DFT results

amorphous SiO2 with 1.4 free OH per nm², reaction Si* + 2 BBr3(g) → [2 B in Si's place, with 2 Br adsorbed]* + SiBr4(g) at a top Si atom (originally bonded to 4 O), 1.45 nm² cell
functional: RPBE//r2SCAN+rVV10
remark: not checked against measurements; a state may be metastable; another Si also takes a fifth neighbour, which the equation doesn't show; one patch of a glass that a learned potential made; the site is in a strained three-membered ring; the surface is metastable, as it has a lower form
ΔE<sub>rxn</sub> of the conversion: -2.23 eV